First-principles data

a-InGaO (In:Ga = 1:1), H atom (of a hydroxyl; nearest O at 0.972 and 2.08 Å; its O has In at 2.17 Å (which has 6 O), In at 2.40 Å (5 O), In at 2.47 Å (6 O)) at an O vacancy holding two H (charge +2; as one H on metal and a hydroxyl; the missing O was bonded to 2 In and 1 Ga; nearest metals Ga at 1.8 Å, In at 2.3 Å, In at 2.9 Å, In at 3.7 Å and Ga at 3.7 Å)
functional: HSE06 on r²SCAN geometries
remark: such values missed their lab check, which had only other elements; a learned potential made the glass
quadrupole coupling C_Q of ²H: 0.278 MHz
field-gradient asymmetry η: 0.03

amorphous multicomponent oxide with In, Ga and Zn cations in a mole ratio of 2:1:3, H atom (neighbours In at 1.90 Å (which has 5 O), In at 2.00 Å (5 O); nearest O at 2.71 and 2.72 Å) at an O vacancy holding one H (charge -1; as H on metal; the missing O was bonded to 2 In and 2 Zn; nearest metals In at 2.2 Å, In at 2.3 Å, Zn at 2.4 Å, Ga at 2.9 Å and Zn at 3.0 Å)
functional: r2SCAN
remark: such values missed their lab check, which had only other elements; a learned potential made the glass; it may ionize in a larger cell; metals trap two of the electrons, and in HSE06 such forms are almost never as stable as charge +1
quadrupole coupling C_Q of ²H: 0.034 MHz
field-gradient asymmetry η: 0.70